DFT results

| Compound | Space group | System | Method | Remark | Result |
|---|---|---|---|---|---|
| TiLaSi<sub>2</sub> (100) surface | Pmn2<sub>1</sub> | 5.6 Å film | GGA-PBEsol | - | calculated band gap 0.0 eV |
| Hg | P6/mmm | neutral Hg interstitial, 27-atom cell, from the pure elements | MACE-MPA-0 (machine-learned potential) | - | E<sub>f</sub> 0.2 eV |
| InGa5Te5Se | - | sheet | r²SCAN | doubtful | electron affinity 3.9 eV |
| C40 WSi<sub>2</sub> (0001) surface | - | 6.6 Å film | r²SCAN | - | surface energy 2.1 J m-2 |
| hexagonal La2O2S | P-3m1 | (11-20) surface, 10.2 Å film | GGA-PBE | - | ionization potential 4.2 eV |
| ordered Sn<sub>0.5</sub>Ge<sub>0.5</sub>C | R3m | - | HSEsol | - | calculated band gap 1.9 eV |
| WNbS<sub>4</sub> | P-6m2 | Bi<sub>S</sub> (next to 3 Nb), 1 in 16 | MACE-MPA-0 (machine-learned potential) | doubtful: it includes the strain energy of another functional's geometry | substitution energy E<sub>sub</sub> 1.3 eV |
| GaRhTh (10-10) surface | P-62m | 18.4 Å film | GGA-PBEsol | - | density of states N(E) averaged over approximately E<sub>F</sub> ± 0.2 eV 0.686 states/eV per atom |